Calculated properties

According to LDA (VWN), TaAu5 (space group C2/m) has a density of states within about 0.2 eV of the Fermi level of 0.457 states/eV per atom.